DFT results

Q: What does r²SCAN+rVV10 give for a-HfO<sub>2</sub>-Nb<sub>2</sub>O<sub>5</sub>-TiO<sub>2</sub> (molar ratio 64.4:13:22.6) (remark: a learned potential made the glass)?
A: The minimum thermal conductivity κ<sub>min</sub> at 300 K from the Cahill model is 0.94 W/(m·K), the Cahill–Pohl κ<sub>min</sub> in the high-temperature limit is 1.0 W/(m·K), the longitudinal sound speed c<sub>L</sub> is 4.90 km/s and the transverse sound velocity is 2.58 km/s.

Q: What does r²SCAN+rVV10 give for amorphous Sn70Si21Ga9 oxide (remark: a learned potential made the glass)?
A: The minimum thermal conductivity κ<sub>min</sub> at 300 K from the Cahill model is 0.93 W/(m·K), the Cahill–Pohl κ<sub>min</sub> in the high-temperature limit is 1.0 W/(m·K), the longitudinal sound speed c<sub>L</sub> is 4.94 km/s and the transverse sound velocity is 2.66 km/s.

Task: estimate the r²SCAN+rVV10 result for amorphous Ge50Si11Sn9S30 (remark: a learned potential made the glass; its conductivities tend to be high).
Answer: minimum thermal conductivity κ<sub>min</sub> at 300 K from the Cahill model 0.57 W/(m·K), Cahill–Pohl κ<sub>min</sub> in the high-temperature limit 0.60 W/(m·K), longitudinal sound speed c<sub>L</sub> 4.12 km/s and transverse sound velocity 2.38 km/s

Task: estimate the r²SCAN+rVV10 result for a-N<sub>14</sub>Si<sub>86</sub> (ρ = 2.344 g/cm³) (remark: a learned potential made the glass).
Answer: minimum thermal conductivity κ<sub>min</sub> at 300 K from the Cahill model 1.1 W/(m·K), Cahill–Pohl κ<sub>min</sub> in the high-temperature limit 1.4 W/(m·K), longitudinal sound speed c<sub>L</sub> 7.90 km/s and transverse sound velocity 4.59 km/s